Compound  Symmetry  Case  Functional  Remark  Result
AgMgGaSe3  Cm  F on Se's site, site 2a at 0.5 0 0.72  r2SCAN+rVV10 with HSE06 band edges  -  trap level Et − Ev (−1/+1) 0.92 eV; trap depth Ec − Et (−1/+1) 0.38 eV
B-Ta2O5  C2/c, no. 15  Ta-site Pm  HSE  further charges may be stable; 4f levels left out  trap level Et − Ev (−2/0) 1.22 eV; trap depth Ec − Et (−2/0) 3.49 eV
CdYCsSe3  Cmcm, no. 63  Y on the Cd site  HSE  further charges may be stable  trap level Et − Ev (0/+1) 2.66 eV; trap depth Ec − Et (0/+1) 0.48 eV
polar orthorhombic ZrO2  -  Zr-site Al  DD-RSH-CAM  -  trap level Et − Ev (−1/+1) 2.07 eV; trap depth Ec − Et (−1/+1) 4.37 eV